Computed values

With PBEsol, we obtain for Hf2NiC (space group Cmcm, No. 63) a volume of 14.1 Å³/atom.

With MACE-MPA-0 (machine-learned potential), we obtain for Ir_Ru in Mn4RuCo3 (space group Pmmm, No. 47) (1/4 substitution) a substitution energy of -0.59 eV.

Calculations on N_C in LaMo2Si2C (space group P4/mmm, No. 123) (N doping level: 12.5%) with HSE06 yield a density of states within about 0.4 eV of the Fermi level of 0.342 states/eV per atom.

With HSE06, we obtain for Si_In in MgLaZnIn2 (space group I-4m2, No. 119) (1/10 substitution) a substitution energy of -0.04 eV.

With HSE06, we obtain for Be_W⁰ in hexagonal Laves phase Be2W (36-atom supercell, W-rich conditions) (remark: doubtful: it includes the strain energy of another functional's geometry) a formation energy of 3.07 eV.

Experiment gives undoped SiO2 (phase not stated) a band gap of 9.0 eV (300 K). With HSE06, we obtain for Sb_Si (site 2 of 2) in SiO2 (space group Cc, No. 9) (1/12 substitution) a calculated widest gap near the Fermi level of 3.122 eV, a calculated gap between filled and empty levels of 2.152 eV, a net spin moment of the cell of 1 μB and a largest spin moment on one atom of 0.203 μB.

Calculations on the (11-20) surface plane of Pb2TaRuO6 (space group R-3, No. 148) (11.3 Å thick film) with PBEsol yield a work function of 4.47 eV.

With SCAN+rVV10, we obtain for a (100)-oriented film of SrAuBi2 (film thickness ~7 Å, plane indexed on the ordered lattice) (remark: doubtful) a density of states within about 0.2 eV of the Fermi level of 0.605 states/eV per atom.

With SOGGA, we obtain for a (010)-oriented film of Sc3Sb2Te (t_film ≈ 12 Å, surface ∥ parent {110}_cubic, outermost Sb → Nb) a density of states within about 0.2 eV of the Fermi level of 1.486 states/eV per atom.

With PBEsol+DMFT, we obtain for VZrCN (space group R-3m, No. 166) a largest lasting moment of a d shell in the paramagnet of 0.300 μB, a largest instantaneous moment of a d shell of 1.786 μB and a mass enhancement of the quasiparticles of 1.327.

With AM05, we obtain for Pb_Sb (4-fold site) in Ca2Rh4InSb3 (space group C222, No. 21) (1/9 substitution) (remark: doubtful: it includes the strain energy of another functional's geometry) a substitution energy of 1.01 eV.

Calculations on K_Ba in BaYB12 (space group Fm-3m, No. 225) (1/4 substitution) with HSE06 yield a substitution energy of 1.69 eV.

Calculations on Sb_P in K3BP2 (space group C2/c, No. 15) (1/8 substitution) with HSE06 yield a lattice constant a of 9.616 Å, a lattice constant b of 9.020 Å, a lattice constant c of 8.998 Å, a mean distance from the doped site to its nearest neighbour of 2.095 Å and a change in volume per atom of 3.803 %.

Calculations on ZrNbSn2Te2Se6 (space group Pm) with LDA yield a density of states within about 0.4 eV of the Fermi level of 0.319 states/eV per atom.

With PBEsol, we obtain for the (010) surface plane of CsPdBr3 (space group C2/m, No. 12) (10.7 Å thick film) a calculated smallest direct gap of 1.459 eV.

Calculations on Ba3Mg6Pt3Ag2Au (space group Fmm2) with r2SCAN yield a density of states within about 0.4 eV of the Fermi level of 0.421 states/eV per atom, a highest zone-centre vibration of the computed cell of 276.3 cm⁻¹ and an energy of mixing from BaMg2PtAu and BaMg2PtAg in the I4mm structure of 0.231 meV/atom.

Calculations on a neutral In vacancy (next to 2 N) in In4NAs3 (space group Amm2) (32-atom cell, from the pure elements) with LDA (remark: doubtful: it includes the strain energy of another functional's geometry) yield a formation energy of 2.43 eV.

With rVV10, we obtain for Mo3ReS6Te2 (space group Pmm2, No. 25) a formation energy of -0.64 eV/atom.

With MACE-MPA-0 (machine-learned potential), we obtain for Mn2Fe2CoPd2Ni (space group Fmmm) an elastic Debye temperature of 399.3 K.

Calculations on the (111) surface plane of ordered Mg2Si0.25Sn0.75 (space group Pm-3m, No. 221) (11.5 Å thick film) with HSE06 yield an ionization energy of 3.54 eV.

With HSE03, we obtain for NbPtGe (space group P21/m, No. 11) a density of states within about 0.4 eV of the Fermi level of 0.397 states/eV per atom.

Calculations on Ge2Si (space group P2/m, No. 10) with HSE06 yield a formation energy of 0.01 eV/atom.

Calculations on the (110) surface plane of Mn3Co5Ni2 (space group P4/mmm, No. 123) (3.4 Å thick film) with PBEsol (remark: not the ground state) yield a density of states within about 0.2 eV of the Fermi level of 1.141 states/eV per atom, a spin polarisation near the Fermi level of -42.24 % and a largest spin moment on one atom of 3.676 μB.

Calculations on a neutral H interstitial in Fr2CdSe2 (space group Ibam) (30-atom cell) with DD-PBE0 (remark: doubtful: differences from other cells or methods may come from unequal k-meshes, smearings or other settings) yield a largest spin moment on one atom of 0.330 μB.

With r2SCAN, we obtain for Cd substituting for V in tetragonal scheelite BiVO4 (space group I41/a) (1 in 4) a net spin moment of the cell of 1 μB and a largest spin moment on one atom of 0.236 μB.

Calculations on the (110) surface plane of HfTiMoPd (space group P4mm, No. 99) (4.6 Å thick film) with mBEEF yield a work function of 4.23 eV.

Calculations on V_Se⁰ (next to 3 Ca, 2 Mn and 1 Sn) in Ca2MnSnSe4 (space group P2/m, No. 10) (cell size N_atoms = 32) with HSE06 yield a calculated widest gap near the Fermi level of 0.831 eV, a calculated gap between filled and empty levels of 0.831 eV, a net spin moment of the cell of 20 μB and a largest spin moment on one atom of 4.681 μB.

Calculations on the (110) surface plane of V3Cr5 (space group P4/mmm, No. 123) (4.0 Å thick film) with PBEsol yield a work function of 4.76 eV.

Calculations on a two-dimensional structure of SnPO3F (space group P21/c, No. 14) (layer number N = 1) with r²SCAN+rVV10 yield a cleavage energy of 0.34 J/m2.

With HSE06, we obtain for Zn substituting for Al in SrAl2As2 (space group R-3m) (1 in 14) a calculated widest gap near the Fermi level of 0.384 eV and a calculated gap between filled and empty levels of 0.000 eV.

Calculations on a neutral Mo-on-Te antisite in Mo2S3Te (space group Pmc21) (24-atom cell, from the pure elements) with rVV10 yield a formation energy of 3.71 eV.

With PBEsol, we obtain for the (10-11) surface plane of PtAg2 (space group P-3m1, No. 164) (9.2 Å thick film) a calculated band gap of 0.00 eV.